DFT results

amorphous Al2SiO5 network, one Kr atom, guest stationary in the most stable position of one cell, its centre 2.91 Å from the nearest atom of the empty glass, nearest guest–host pair Kr–O at 3.01 Å
functional: r2SCAN+rVV10
remark: a learned potential made the glass
Bader charge of Kr: 0.00 e
largest displacement of an atom of the glass: 0.11 Å
strain energy of the glass: 0.04 eV

amorphous Al3O3N network, one Kr atom, guest stationary in the most stable position of one cell, its centre 2.48 Å from the nearest atom of the empty glass, nearest guest–host pair Kr–O at 2.75 Å
functional: r2SCAN+rVV10
remark: a learned potential made the glass
Bader charge of Kr: -0.02 e
largest displacement of an atom of the glass: 0.34 Å
strain energy of the glass: 0.46 eV